Computed values

compound & symmetry & case & functional & result \\
\hline
triclinic LiTiSbO₅ & P1̄ & - & DFT (r2SCAN) & net magnetization 0.00 μB per atom \\
BaBePH & P3m1 & - & DFT-PBE & theoretical lowest direct bandgap 2.08 eV \\
cubic intermetallic MnCuAl₂ & Fm3̄m & no spin & DFT (r2SCAN) & formation energy from the elements -0.04 eV/atom \\
monoclinic rubidium antimonide (RbSb₂) & C2/m & - & r2SCAN+rVV10 & volume per atom 37.3 Å3/atom \\